Sc2GaSi2 (P4/mbm) was studied in r2SCAN meta-GGA, where its calculated band gap equals 0.00 eV.
PbGaIO6 (P312) was studied in HSE06 hybrid DFT, where its calculated band gap equals 3.14 eV.
gadolinium oxycarbonate (Cmcm) was studied in HSE06 hybrid DFT, where its calculated band gap equals 5.84 eV.
PuTcPH2 (Cmcm) was studied in HSE06 hybrid DFT, where its calculated band gap equals 0.00 eV.